First-principles data

[ωB97X-D3(BJ)] gaseous La(OH)(OEt)2⁻, doublet, anion of: diethoxo(hydroxo)lanthanum: Hirshfeld charge on the La atom = 0.27 e, Hirshfeld charge on the hydroxo ligand = -0.40 e, Hirshfeld charge on each ethoxo ligand = -0.43 e, Hirshfeld spin population on the La atom = 0.95, Hirshfeld spin population on the hydroxo ligand = 0.01, Hirshfeld spin population on each ethoxo ligand = 0.02